{"compound": "trigonal Ge2SbScSe5", "space_group": "#156", "method": "DFT (PBEsol)", "theoretical widest gap near the Fermi level [eV]": 0.577, "theoretical gap between filled and empty levels [eV]": 0.577}
{"compound": "cubic Al3As4In", "space_group": "#215", "system": "Si substituting for As, 1 in every 16 substituted", "method": "DFT (LDA)", "theoretical widest gap near the Fermi level [eV]": 1.332, "theoretical gap between filled and empty levels [eV]": 0.000}
{"compound": "orthorhombic MgN2Si", "space_group": "#33", "system": "O substituting for N (site 1 of 2), dopant: O, 12.5%", "method": "DFT (PBE)", "theoretical widest gap near the Fermi level [eV]": 1.965, "theoretical gap between filled and empty levels [eV]": 0.114, "measured": "undoped MgN2Si (Pna21): band gap = 5.6 eV (X-ray emission and absorption)"}
{"compound": "rhombohedral Al5AsP4", "space_group": "#160", "system": "neutral vacancy on the Al sublattice (site 3 of 5), cell size N_atoms = 30", "method": "HSE06+D3(BJ)", "remark": "doubtful: the moment doesn't fit the electron count, so bands are partly filled on this k-mesh", "theoretical widest gap near the Fermi level [eV]": 0.934, "theoretical gap between filled and empty levels [eV]": 0.000, "net spin moment of the cell [μB]": 2.5, "largest spin moment on one atom [μB]": 0.314}
{"compound": "α-cristobalite SiO2", "space_group": "P43212", "system": "neutral H interstitial, 24-atom cell", "method": "HSE06@PBE", "theoretical widest gap near the Fermi level [eV]": 5.265, "theoretical gap between filled and empty levels [eV]": 5.265, "net spin moment of the cell [μB]": 1, "largest spin moment on one atom [μB]": 0.263, "measured": "undoped SiO2 (phase not stated): band gap = 9.0 eV (300 K)"}
{"compound": "CdZnS2", "space_group": "P3m1", "system": "I substituting for S (next to 1 Cd and 3 Zn), 12.5% I", "method": "DFT (LDA)", "theoretical widest gap near the Fermi level [eV]": 1.061, "theoretical gap between filled and empty levels [eV]": 0.000}
{"compound": "Sc5InN6", "space_group": "P2/m", "system": "neutral In-on-Sc antisite (site 2 of 3), 24-atom cell", "method": "PBEsol0", "theoretical widest gap near the Fermi level [eV]": 2.751, "theoretical gap between filled and empty levels [eV]": 2.751}
{"compound": "zinc-blende SZn", "method": "DFT (r2SCAN)", "theoretical widest gap near the Fermi level [eV]": 2.718, "theoretical gap between filled and empty levels [eV]": 2.718, "measured": "band gap = 3.8 eV (sphalerite, p-type)"}